Calculations on H_i near a-SiO$_2$ on β-Ga$_2$O$_3$($\bar{2}$01) (d = 1.5 Å from interface 2 into a-SiO$_2$, bonding: 1 O (q = +1), 1 Ga (q = -1)) with HSE06 hybrid DFT (remark: one site in one model; the H stays a proton, with its electrons on the stack's own atoms; this method missed its lab check) yield an effective correlation energy U (charge 0) of -1.67 eV. Calculations on Ga vacancy near the interface of coherently strained Al$_{0.25}$Ga$_{0.75}$N on GaN(0001) (distance 1.6 Å into the Al$_{0.25}$Ga$_{0.75}$N from interface 1, Ga-face GaN(0001) against Al$_{0.25}$Ga$_{0.75}$N, site coordinated by 4 N) with HSE06 hybrid DFT (remark: one site in one model; the defect moves or rebonds away from this site; this method missed its lab check) yield an effective correlation energy U (charge +3) of 1.01 eV.